With r2SCAN meta-GGA, we obtain for GaYSc2N4 in C2/m, #12 (lattice fixed to that of Sc2InGaN4) a theoretical Eg of 0.93 eV.

Calculations on HfTeH2 in Pmn2_1, #31 with r2SCAN meta-GGA yield a theoretical Eg of 0.00 eV.

Calculations on vanadium trialuminide in Pm-3m, #221 (12 GPa) with HSE06 hybrid DFT yield a theoretical Eg of 0.00 eV. When VAl3 (I4/mmm) at ambient pressure is measured, the band gap is 0 eV (metallic, no gap).

Calculations on Ag3SbS2Te2 in C2 with rMGGAC yield a theoretical Eg of 0.69 eV.